Calculated properties

ordered InP0.75Sb0.25 (P-43m) / PET-MAD-S 1.6 (machine-learned potential) / volume per atom 28 Å3/atom
(010) Al5InAs6 surface (Cm), 12.2 Å thick film / HSE06 / electron affinity χ 4.1 eV
(0001) hexagonal NbSi2 surface, 10.9 Å thick film / PBEsol / density of states N(E) averaged over approximately EF ± 0.2 eV 0.752 states/eV per atom
(100) SnO2 surface (I4/m), 5.4 Å thick film / SevenNet-l3i5 (machine-learned potential) / surface energy 0.8 J/m²
W2MoSi6 (Fmmm), (001) surface, 20.4 Å film / PBEsol / nearest-neighbor distance averaged over all atoms 2.555 Å / height difference between the highest and lowest nuclei in the film 18.15 Å / shortest interatomic distance 2.489 Å
(11-20) InGaNAs surface (R3m), 5.7 Å thick film / WC / calculated Eg^dir 0.637 eV
TaNbC2 (P4/mmm), (110) surface, 6.7 Å film / PBEsol / surface energy 1.8 J/m²
ScInSi2O7 (C2) / PBEsol / cell length a 6.571 Å / length of lattice vector b 8.582 Å / lattice parameter c 4.717 Å / conventional-cell β 102.7 deg